First-principles data

With r2SCAN+rVV10, we obtain for Fm-3m LaS(100) on Fm-3m NdTe(100) a W_sep of 0.708 J/m2, a closest atomic contact across the interface of 3.25 Å and a contact potential difference (CPD) of -0.992 eV.